Compound; System; Functional; Remark; Bond length Br-H [Å]; Bond length Br-Ti (to the surface) [Å]; Height above the adsorbate-free surface's top heavy atom [Å]
clean (101)-oriented anatase-type TiO2 surface; Br atom (bonded to H, and to Ti of the surface) of intact adsorbed HBr, coverage 0.86 × 10¹⁴ cm⁻²; r2SCAN+rVV10; at best metastable, as a reacted form is lower; 1.42; 3.02; 2.0